Compound  Symmetry  Method  Refractive index at 193 nm  Extinction coefficient at 193 nm
orthorhombic yttrium diselenide (YSe2)  No. 71  WC  1.710  2.216